Compound, Space group, System, Method, Remark, Result
AlBiS2, C2/m, "Sn_{Al} center, 1 in 8", r2SCAN, -, density of states within about 0.4 eV of the Fermi level 0.111 states/eV per atom
Pt2Ni3CuAl6, Amm2, "Fe_{Pt} center (next to 8 Al, 1 Cu, 1 Ni and 4 Pt), 1 in 4", LDA, -, density of states within about 0.4 eV of the Fermi level 0.356 states/eV per atom; spin polarisation near the Fermi level 4.11 %; net spin moment of the cell 0.736 μB; largest spin moment on one atom 0.732 μB
IrPd3Ge2Si2, Pm, "As_{Ge} center (site 2 of 2), 12.5% As", r2SCAN-L, -, density of states within about 0.4 eV of the Fermi level 0.274 states/eV per atom
MgHfBi, I4/mmm, -, PBEsol, -, density of states within about 0.4 eV of the Fermi level 0.443 states/eV per atom
CaLa4Se5, I4/m, "Cl_{Se} center (next to 1 Ca and 5 La), 1 in 15", r2SCAN, -, density of states within about 0.4 eV of the Fermi level 0.537 states/eV per atom
Ta3Nb4CN6, P3m1, "As_{N} center (site 1 of 6), 4.17% As", PBEsol, -, density of states within about 0.4 eV of the Fermi level 0.272 states/eV per atom
Co4Pd3, P3m1, "Ir_{Co} center (site 2 of 8), 12.5% Ir", r2SCAN+rVV10, -, density of states within about 0.4 eV of the Fermi level 0.891 states/eV per atom; spin polarisation near the Fermi level -62.47 %; net spin moment of the cell 16.79 μB; largest spin moment on one atom 2.252 μB
SrCu12, C2/m, "neutral Sr_{i} center, 26-atom cell", HSE06, -, density of states within about 0.4 eV of the Fermi level 0.258 states/eV per atom
Sc2IrCo, Fm-3m, "neutral Sc vacancy, 32-atom cell", r2SCAN+rVV10, -, density of states within about 0.4 eV of the Fermi level 0.532 states/eV per atom; spin polarisation near the Fermi level -36.45 %; largest spin moment on one atom 1.350 μB
Y4O, Pm-3m, "neutral Vac_{O} center, 35-atom cell", r2SCAN, -, density of states within about 0.4 eV of the Fermi level 1.128 states/eV per atom
Ir3Ga2Al, P4/mmm, "Si substituting for Ga, 1 in 8", PBEsol, "doubtful: the average over energy may be far from the value at the Fermi level itself, and can even change the other way", density of states within about 0.4 eV of the Fermi level 0.281 states/eV per atom
Mn4Co8SiGe3, Pm-3m, -, PBEsol, -, density of states within about 0.4 eV of the Fermi level 0.400 states/eV per atom; spin polarisation near the Fermi level 58.19 %; largest spin moment on one atom 3.105 μB; magnetocrystalline anisotropy (positive for an easy axis) 0.000 meV/atom; magnetocrystalline anisotropy per volume (positive for an easy axis) 0.000 MJ/m³; orbital moment of the most magnetic element 0.015 μB
Sr2IrGa2, C2/m, -, HSE06, -, density of states within about 0.4 eV of the Fermi level 0.534 states/eV per atom
FeIr3, Pm-3m, "Cd_{Fe} center, 1 in 8", HSE06, -, density of states within about 0.4 eV of the Fermi level 0.665 states/eV per atom; spin polarisation near the Fermi level 10.50 %; largest spin moment on one atom 3.577 μB
Ta4MoSe10, Cm, "Sb_{Ta} center (site 3 of 4), 1 in 12", rVV10, -, density of states within about 0.4 eV of the Fermi level 0.528 states/eV per atom
YPd4Zn8, C2/m, "neutral Vac_{Pd} center (site 2 of 2), 26-atom cell", HSE06, -, density of states within about 0.4 eV of the Fermi level 0.391 states/eV per atom